We ran r2SCAN+rVV10 on a surface Cu atom (bonded to 9 Cu, and to Si of the adsorbate; level with the adsorbate-free surface's top heavy atom) beside reacted SiMeCl3 (split into CH3Cl2Si (on Cu) and Cl (on Cu)) on bare Cu(111) surface (coverage 1.14 per nm²) (remark: other products may be lower) and found that its shortest Cu-Cu bond distance is 2.48 Å, its length of the longest copper–copper bond is 2.55 Å and its distance from surface Cu to the bonded Si atom of the adsorbate is 2.25 Å.